{"compound": "tetragonal In4SbSe3 (1 0 0) surface", "space_group": "I4/mmm, #139", "system": "d_slab = 14.7 Å", "method": "r²SCAN", "electronic density of states near the Fermi level (within about 0.2 eV) [states/eV per atom]": 0.347}